Calculated properties

compound	symmetry	system	method	result
HKO3Se	No. 2	(001) face, 11.7 Å film	HISS	calculated electronic band gap 6.29 eV
N2TiZr	No. 99	molybdenum substituting for zirconium (Mo_Zr) (site 4 of 4), 25% Mo	DFT (r2SCAN)	average DOS within approximately ±0.4 eV of the Fermi level 0.484 states/eV per atom
HfIr2Si4TiY4	No. 121	-	SevenNet-0 (machine-learned potential)	mean atomic volume 19.9 A^3/atom
Ga2SeS	Cm	-	DFT (LDA)	mixing enthalpy with respect to R3m GaSe and R3m GaS 4.106 meV per atom